According to HSE06, ordered Ba2Si0.5Ge0.5 [R-3m] has a theoretical energy band gap of 0.37 eV.